Computed values

| compound | symmetry | theory | calculated smallest direct gap [eV] | experiment |
|---|---|---|---|---|
| Cs₂Te | Fm3̄m | GAM | 1.655 | Cs2Te (Pnma): band gap 3.3 eV |